clean Si-Co-Si trilayer-terminated CoSi2(111), surface Si atom (bonded to 3 Co, and to N of the adsorbate; 0.2 Å above the adsorbate-free surface's top heavy atom) beside intact adsorbed Ta(NMe2)5, 0.91 nm⁻² coverage by r2SCAN ΔSCF on r2SCAN+rVV10 geometries (remark: its lab check passed, but had no case like this; at best metastable, as a reacted form is lower) → silicon 2p3/2 electron binding energy below the Fermi level after calibration against a single experimental peak 99.31 eV, ΔBE(Si 2p3/2) vs. the substrate peak -0.08 eV, initial-state contribution to the substrate-referenced silicon 2p3/2 binding-energy shift 0.08 eV, screening component of the substrate-referenced silicon 2p3/2 binding-energy shift -0.16 eV
bare NiSi(010), in the setting Pnma, whose b is the shortest axis, surface Si atom (bonded to 4 Ni and Si, and to S of the adsorbate; 0.1 Å above the adsorbate-free surface's top heavy atom) beside reacted H2S (split into SH (on Si) and H (on Si)), coverage 0.89 per nm² by PBEsol ΔSCF on r2SCAN+rVV10 geometries (remark: its lab check passed, but had no case like this; the thin slab distorts; the surface is metastable, as it has a lower form; other products may be lower) → silicon 2p3/2 electron binding energy below the Fermi level after calibration against a single experimental peak 99.74 eV, ΔBE(Si 2p3/2) vs. the substrate peak -0.03 eV
clean Si(100)-p(2×2) with buckled dimers, Si atom (bonded to 2 H, and to 2 Si of the surface) of intact adsorbed SiH2, 0.85 nm⁻² coverage by r2SCAN ΔSCF on r2SCAN+rVV10 geometries (remark: its lab check passed, but had no case like this) → Si 2p3/2 binding energy (referenced to the vacuum level of the adsorbate-free surface, calibrated to one measured line) 104.78 eV, ΔBE(Si 2p3/2) vs. the substrate peak 0.54 eV, initial-state contribution to the substrate-referenced silicon 2p3/2 binding-energy shift 0.11 eV, screening component of the substrate-referenced silicon 2p3/2 binding-energy shift 0.43 eV
dried amorphous SiO2, with strained, exposed Si and 1.4 free OH per nm², surface Si atom (bonded to 3 O, and to F of the adsorbate; 1.5 Å below the adsorbate-free surface's top heavy atom) beside reacted WF6 (split into F5W (on O) and F (on Si)), coverage 0.69 per nm² by HSE06 ΔSCF on r2SCAN+rVV10 geometries (remark: its lab check passed, but had no case like this; one small patch, and a learned potential made the glass; the surface is metastable, as it has a lower form; other products may be lower) → Si 2p3/2 binding energy (referenced to the vacuum level of the adsorbate-free surface, calibrated to one measured line) 109.35 eV, ΔBE(Si 2p3/2) vs. the substrate peak 0.50 eV
half-monolayer (2×1) phase of O in triply coordinated sites on Mo(110), Si atom (bonded to 3 H and N; Si-N 1.73 Å; one of 2 alike) of intact adsorbed trisilylamine, 0.89 nm⁻² coverage by RPBE ΔSCF on r2SCAN+rVV10 geometries (remark: its lab check passed, but had no case like this; at best metastable, as a reacted form is lower) → silicon 2p3/2 electron binding energy below the Fermi level after calibration against a single experimental peak 101.03 eV
amorphous Si3N4 surface with 4.3 NH2 and 4.3 NH groups per nm², surface Si atom (bonded to 4 N; 3.6 Å below the adsorbate-free surface's top heavy atom) beside intact adsorbed Mo(NMe2)4, 0.86 nm⁻² coverage by r2SCAN ΔSCF on r2SCAN+rVV10 geometries (remark: its lab check passed, but had no case like this; one small patch, and a learned potential made the glass; the surface is metastable, as it has a lower form; partly dissociated, with a bond stretched by over 18%; a bond of the surface opens) → Si 2p3/2 binding energy (referenced to the vacuum level of the adsorbate-free surface, calibrated to one measured line) 105.37 eV, ΔBE(Si 2p3/2) vs. the substrate peak 0.13 eV, initial-state contribution to the substrate-referenced silicon 2p3/2 binding-energy shift 0.21 eV, screening component of the substrate-referenced silicon 2p3/2 binding-energy shift -0.08 eV
clean (001)-oriented C54 TiSi2 surface, surface Si atom (bonded to 2 Si and 4 Ti, and to C of the adsorbate; 0.1 Å above the adsorbate-free surface's top heavy atom) beside intact adsorbed pyrrole, 0.64 nm⁻² coverage by r2SCAN ΔSCF on r2SCAN+rVV10 geometries (remark: its lab check passed, but had no case like this; the thin slab distorts; the surface is metastable, as it has a lower form) → silicon 2p3/2 electron binding energy below the Fermi level after calibration against a single experimental peak 99.27 eV, ΔBE(Si 2p3/2) vs. the substrate peak 0.30 eV, initial-state contribution to the substrate-referenced silicon 2p3/2 binding-energy shift 0.25 eV, screening component of the substrate-referenced silicon 2p3/2 binding-energy shift 0.05 eV
bare Ru(0001), Si atom (bonded to 3 Ru of the surface) of the adsorbed product of the step SiH2Cl* → SiH2* + Cl* (earlier: SiH2Cl2 dissociates at its bond to Cl), coverage 0.99 per nm² by r2SCAN ΔSCF on r2SCAN+rVV10 geometries (remark: its lab check passed, but had no case like this; two H had left the Si atom beforehand, which the equation doesn't show; the product may have lower forms) → silicon 2p3/2 electron binding energy below the Fermi level after calibration against a single experimental peak 98.37 eV
bare Si0.5Ge0.5(100), with buckled dimers (p(2×2)), surface Si atom (bonded to 3 Ge, and to C of the adsorbate; 0.4 Å below the adsorbate-free surface's top heavy atom) beside reacted AlEt3 (split into C4H10Al (on Ge) and C2H5 (on Si)), coverage 0.82 per nm² by r2SCAN ΔSCF on r2SCAN+rVV10 geometries (remark: its lab check passed, but had no case like this; one random arrangement of the alloy; other products may be lower) → Si 2p3/2 binding energy (referenced to the vacuum level of the adsorbate-free surface, calibrated to one measured line) 104.20 eV, ΔBE(Si 2p3/2) vs. the substrate peak -0.01 eV, initial-state contribution to the substrate-referenced silicon 2p3/2 binding-energy shift -0.16 eV, screening component of the substrate-referenced silicon 2p3/2 binding-energy shift 0.15 eV
bare Rh(111), Si atom (in C4H13NSi2; bonded to N and 3 C) of reacted SiMe3(NHSiMe3) (split into C4H13NSi2 (on Rh) and 2 × CH3 (on Rh)), coverage 1.01 per nm² by RPBE ΔSCF on r2SCAN+rVV10 geometries (remark: its lab check passed, but had no case like this; other products may be lower; the hole is probably overscreened in this small cell) → silicon 2p3/2 electron binding energy below the Fermi level after calibration against a single experimental peak 100.90 eV
bare monoclinic ZrO2(-111), Si atom (in C3H9Si; bonded to 3 C, and to O of the surface) of reacted SiMe3(NHSiMe3) (split into C3H9Si (on O) and C3H10NSi (on Zr)), coverage 0.75 per nm² by HSE06 ΔSCF on r2SCAN+rVV10 geometries (remark: its lab check passed, but had no case like this; other products may be lower) → Si 2p3/2 binding energy (referenced to the vacuum level of the adsorbate-free surface, calibrated to one measured line) 105.89 eV
adsorbate-free Ir(111), Si atom (in SiH; bonded to H, and to 3 Ir of the surface) of the adsorbed product of the step SiH2Cl* → SiH2* + Cl* (earlier: SiH2Cl2 dissociates at its bond to Cl), 0.98 nm⁻² coverage by r2SCAN ΔSCF on r2SCAN+rVV10 geometries (remark: its lab check passed, but had no case like this; one H had left the Si atom beforehand, which the equation doesn't show; the product may have lower forms) → silicon 2p3/2 electron binding energy below the Fermi level after calibration against a single experimental peak 99.50 eV
bare cubic TaN(100), distorted, Si atom (in H2ISi; bonded to 2 H and I, and to Ta of the surface) of reacted SiH2I2 (split into H2ISi (on Ta) and I (on Ta)), coverage 0.65 per nm² by RPBE ΔSCF on r2SCAN+rVV10 geometries (remark: its lab check passed, but had no case like this; the thin slab distorts; the surface is metastable, as it has a lower form; the slab is probably too thin, so it may be 0.4 eV off; other products may be lower) → silicon 2p3/2 electron binding energy below the Fermi level after calibration against a single experimental peak 100.13 eV
gaseous bis(bis(trimethylsilyl)amido)tin (Sn(hmds)2), Si atom (bonded to N and 3 C; one of 4 alike), free gas-phase molecule by PBEsol ΔSCF on r2SCAN+rVV10 geometries → Si 2p3/2 core-electron binding energy (CEBE) relative to vacuum after calibration to a single measured line 105.57 eV, Si 2p3/2 core-level shift with respect to Si bound to 4 H atoms in gaseous SiH4 -1.53 eV
amorphous HfO2 with 6.7 OH per nm², Si atom (in Cl5Si2; bonded to 3 Cl and Si) of reacted Si2Cl6 (split into Cl5Si2 (on O) and Cl (with no bond to the surface)), coverage 0.84 per nm² by PBEsol ΔSCF on r2SCAN+rVV10 geometries (remark: its lab check passed, but had no case like this; one small patch, and a learned potential made the glass; other products may be lower) → Si 2p3/2 binding energy (referenced to the vacuum level of the adsorbate-free surface, calibrated to one measured line) 107.27 eV
bare amorphous InGaZnO4, Si atom (bonded to 3 C and Cl) of intact adsorbed SiMe3Cl, coverage 0.86 per nm² by PBEsol ΔSCF on r2SCAN+rVV10 geometries (remark: its lab check passed, but had no case like this; one small patch, and a learned potential made the glass; at best metastable, as a reacted form is lower) → Si 2p3/2 binding energy (referenced to the vacuum level of the adsorbate-free surface, calibrated to one measured line) 107.35 eV